## bare Mo(110) surface, reaction [CH3S]* + Mo(CO)6 → [CH3S]Mo(CO)5* + CO at a full inhibitor layer of methanethiol (bound by MeSH → CH3S* + ½ H2; 7.8 per nm²), 10 Pa gas pressure, 1.54 nm² cell
transition-state theory on r²SCAN+rVV10 results
remark: not checked against measurements; a product has no bond to the surface, and might desorb; from a constrained structure, not a true saddle; with estimated vibrations
lg(r$_{net}$ / s⁻¹) per site, competing pathways excluded, T = 150 °C: -24.1
lg(r$_{net}$ / s⁻¹) per site, competing pathways excluded, T = 250 °C: -20.2
lg(r$_{net}$ / s⁻¹) per site, competing pathways excluded, T = 350 °C: -17.5

## bare W(110) surface, reaction Ru(tmm)(CO)3 → C7H5O3Ru* + H* (by C-H scission; Ru(tmm)(CO)3 = tricarbonyl(trimethylenemethane)ruthenium) at a full inhibitor layer of aniline (bound by aniline → C6H6N* + ½ H2; 2.0 per nm²), 10 Pa gas pressure, 1.48 nm² cell
transition-state theory on rev-vdW-DF2//r²SCAN+rVV10 results
remark: not checked against measurements; assumes that the H is carried off; no path to this product was searched; with estimated vibrations
lg(r$_{net}$ / s⁻¹) per site, competing pathways excluded, T = 150 °C: -29.2
lg(r$_{net}$ / s⁻¹) per site, competing pathways excluded, T = 250 °C: -21.1
lg(r$_{net}$ / s⁻¹) per site, competing pathways excluded, T = 350 °C: -15.6

## amorphous Al$_2$O$_3$ with 7.2 OH/nm², reaction O-H* + MoCl5 → O-MoCl4* + HCl at a full inhibitor layer of 1-octanethiol (bound by OctSH + OH* → C8H17S* + H2O; 4.5 per nm²), 10 Pa gas pressure, 1.11 nm² cell
transition-state theory on rev-vdW-DF2//r²SCAN+rVV10 results
remark: not checked against measurements; a higher saddle may lie on the way; from a constrained structure, not a true saddle; one patch of a glass that a learned potential made; the separated products may be too high; the slab has a lower form; with estimated vibrations
lg(r$_{net}$ / s⁻¹) per site, competing pathways excluded, T = 250 °C: -24.1
lg(r$_{net}$ / s⁻¹) per site, competing pathways excluded, T = 400 °C: -19.3
lg(r$_{net}$ / s⁻¹) per site, competing pathways excluded, T = 550 °C: -16.2

## methylated amorphous SiO$_2$ as a model for SiOCH, with 2.8 Si–CH$_3$ nm⁻² and 1.4 OH nm⁻², reaction OH* + CF3COOH → O2CCF3* + H2O, 10 Pa gas pressure, 1.45 nm² cell
transition-state theory on r²SCAN+rVV10 results
remark: this method missed its lab check on sticking probabilities; one patch of a glass that a learned potential made; the slab may have a lower form
lg(r$_{net}$ / s⁻¹) per site, competing pathways excluded, T = 150 °C: -4.3
lg(r$_{net}$ / s⁻¹) per site, competing pathways excluded, T = 250 °C: -3.8
lg(r$_{net}$ / s⁻¹) per site, competing pathways excluded, T = 350 °C: -3.3
lg(r$_{net}$ / s⁻¹) per site, competing pathways excluded, T = 450 °C: -3.0

## AlN(0001) with 75% of the surface Al atoms bearing NH$_2$ and 25% bearing NH$_3$, reaction N-H* + Hf(MeCp)2Me2 → N-Hf(MeCp)Me2* + MeCpH (Hf(MeCp)2Me2 = dimethylbis(methylcyclopentadienyl)hafnium), 10 Pa gas pressure, 1.00 nm² cell
transition-state theory on optB88-vdW//r²SCAN+rVV10 results
remark: r2SCAN+rVV10 missed its lab check on sticking probabilities; a higher saddle may lie on the way; a lower path may exist; crowded by its periodic images; the polar slab has an unscreened field; with estimated vibrations
lg(r$_{net}$ / s⁻¹) per site, competing pathways excluded, T = 150 °C: -21.0
lg(r$_{net}$ / s⁻¹) per site, competing pathways excluded, T = 250 °C: -17.4
lg(r$_{net}$ / s⁻¹) per site, competing pathways excluded, T = 350 °C: -15.0
lg(r$_{net}$ / s⁻¹) per site, competing pathways excluded, T = 450 °C: -13.1

## amorphous HfO$_2$ with 6.7 OH/nm², reaction HfCl4 → HfCl3* + Cl* at a full inhibitor layer of trimethoxy(phenyl)silane (bound by SiPh(OMe)3 + H* → SiC8H11O2* + CH4O; 2.5 per nm²), 10 Pa gas pressure, 1.19 nm² cell
transition-state theory on optB88-vdW//r²SCAN+rVV10 results
remark: not checked against measurements; an unconfirmed saddle; one patch of a glass that a learned potential made; the product can fall back, so it assumes a further step that takes 1 s; with estimated vibrations
lg(r$_{net}$ / s⁻¹) per site, competing pathways excluded, T = 150 °C: -20.9
lg(r$_{net}$ / s⁻¹) per site, competing pathways excluded, T = 250 °C: -19.5
lg(r$_{net}$ / s⁻¹) per site, competing pathways excluded, T = 350 °C: -18.5

## Cu$_2$O(100) model of the Cu native oxide, with 5.6 bridging OH sites per nm², reaction O-H* + MoO2Br2 → O-MoOBr2(OH)*, 10 Pa gas pressure, 1.43 nm² cell
transition-state theory on r²SCAN+rVV10 results
remark: this method missed its lab check on sticking probabilities; an electron probably moves on adsorption; the product can fall back, so it assumes a further step that takes 1 s; with estimated vibrations
lg(r$_{net}$ / s⁻¹) per site, competing pathways excluded, T = 150 °C: -0.3
lg(r$_{net}$ / s⁻¹) per site, competing pathways excluded, T = 250 °C: 1.8
lg(r$_{net}$ / s⁻¹) per site, competing pathways excluded, T = 350 °C: 1.2
lg(r$_{net}$ / s⁻¹) per site, competing pathways excluded, T = 450 °C: -0.5

## Si-H/NH-terminated β-Si$_3$N$_4$(0001) (6.0 and 6.0 nm⁻², respectively), reaction Si-H* + aniline → Si-NHPh* + H2, 10 Pa gas pressure, 1.50 nm² cell
transition-state theory on rev-vdW-DF2//r²SCAN+rVV10 results
remark: this method missed its lab check on sticking probabilities
lg(r$_{net}$ / s⁻¹) per site, competing pathways excluded, T = 150 °C: -20.1
lg(r$_{net}$ / s⁻¹) per site, competing pathways excluded, T = 250 °C: -16.3
lg(r$_{net}$ / s⁻¹) per site, competing pathways excluded, T = 350 °C: -13.8
lg(r$_{net}$ / s⁻¹) per site, competing pathways excluded, T = 450 °C: -11.9

## bare Cu(111), reaction RuO4 → RuO3* + O* at a full inhibitor layer of HCOOH (bound by HCOOH → CHO2* + ½ H2; 6.7 per nm²), 1.48 nm² cell, gas at 10 Pa
transition-state theory on optB88-vdW//r²SCAN+rVV10 results
remark: not checked against measurements; a surface atom is drawn up, over an unknown barrier; an unconfirmed saddle; the inhibitors move aside, over an unknown barrier; the product can fall back, so it assumes a further step that takes 1 s; with estimated vibrations
lg(r$_{net}$ / s⁻¹) per site, competing pathways excluded, T = 150 °C: -3.9
lg(r$_{net}$ / s⁻¹) per site, competing pathways excluded, T = 250 °C: -5.1
lg(r$_{net}$ / s⁻¹) per site, competing pathways excluded, T = 350 °C: -6.2

## bare Ru(0001) surface, reaction [C8H10N]* + Ru(EtCp)2 → EtCp* + [C8H10N]Ru(EtCp)* (Ru(EtCp)2 = bis(ethylcyclopentadienyl)ruthenium) at a full inhibitor layer of N,N-dimethylaniline (bound by PhNMe2 → C8H10N* + ½ H2; 1.9 per nm²), 10 Pa gas pressure, 1.57 nm² cell
transition-state theory on optB88-vdW//r²SCAN+rVV10 results
remark: not checked against measurements; a structure isn't fully relaxed; from a constrained structure, not a true saddle; the final products' energy is unknown; with estimated vibrations
lg(r$_{net}$ / s⁻¹) per site, competing pathways excluded, T = 150 °C: -67.0
lg(r$_{net}$ / s⁻¹) per site, competing pathways excluded, T = 250 °C: -54.5
lg(r$_{net}$ / s⁻¹) per site, competing pathways excluded, T = 350 °C: -46.0

## Si0.5Ge0.5(100), with OH on each dimer's Si and H on its Ge, on alternate sides of the row, reaction Ge-H* + aniline → Ge-NHPh* + H2, 10 Pa gas pressure, 1.22 nm² cell
transition-state theory on ωB97M-V//r²SCAN+rVV10 results
remark: r2SCAN+rVV10 missed its lab check on sticking probabilities; one random arrangement of the alloy; with estimated vibrations
lg(r$_{net}$ / s⁻¹) per site, competing pathways excluded, T = 150 °C: -14.0
lg(r$_{net}$ / s⁻¹) per site, competing pathways excluded, T = 250 °C: -11.6
lg(r$_{net}$ / s⁻¹) per site, competing pathways excluded, T = 350 °C: -10.0
lg(r$_{net}$ / s⁻¹) per site, competing pathways excluded, T = 450 °C: -8.8

## clean (100)-oriented TiN surface, reaction [C2H6N]* + MoCp2H2 → H* + [C2H6N]MoH(C5H5)2 (MoCp2H2 = bis(cyclopentadienyl)dihydridomolybdenum) at a full inhibitor layer of bis(dimethylamino)dimethylsilane (bound by SiMe2(NMe2)2 → SiC4H12N* + C2H6N*; 1.1 per nm²), 10 Pa gas pressure, 1.78 nm² cell
transition-state theory on optB88-vdW//r²SCAN+rVV10 results
remark: not checked against measurements; from a constrained structure, not a true saddle; its electronic state is in doubt; the true top may be higher; with estimated vibrations
lg(r$_{net}$ / s⁻¹) per site, competing pathways excluded, T = 150 °C: -25.3
lg(r$_{net}$ / s⁻¹) per site, competing pathways excluded, T = 250 °C: -20.7
lg(r$_{net}$ / s⁻¹) per site, competing pathways excluded, T = 350 °C: -17.5

## hydroxylated m-ZrO$_2$(-111) surface (4.5 bridging OH/nm²), reaction O-H* + MoO2Cl2 → O-MoOCl2(OH)*, 10 Pa gas pressure, 1.33 nm² cell
transition-state theory on r²SCAN+rVV10 results
remark: this method missed its lab check on sticking probabilities; includes a rearrangement of the surface; the product can fall back, so it assumes a further step that takes 1 s; with estimated vibrations
lg(r$_{net}$ / s⁻¹) per site, competing pathways excluded, T = 150 °C: -1.6
lg(r$_{net}$ / s⁻¹) per site, competing pathways excluded, T = 250 °C: -1.1
lg(r$_{net}$ / s⁻¹) per site, competing pathways excluded, T = 350 °C: -1.1
lg(r$_{net}$ / s⁻¹) per site, competing pathways excluded, T = 450 °C: -1.1

## amorphous Ta$_2$O$_5$ with 4.7 OH/nm², reaction C6H6N* + H2 → aniline + H* at a full inhibitor layer of aniline (bound by aniline + OH* → C6H6N* + H2O; 3.9 per nm²), 10 Pa gas pressure, 1.27 nm² cell
transition-state theory on r²SCAN+rVV10 results
remark: this method missed its lab check on layers' densities and losses; one patch of a glass that a learned potential made; the loss may only thin the layer; the slab has a lower form
lg(r$_{net}$ / s⁻¹) per site, competing pathways excluded, T = 150 °C: -12.1
lg(r$_{net}$ / s⁻¹) per site, competing pathways excluded, T = 250 °C: -9.3
lg(r$_{net}$ / s⁻¹) per site, competing pathways excluded, T = 350 °C: -7.4
lg(r$_{net}$ / s⁻¹) per site, competing pathways excluded, T = 450 °C: -6.0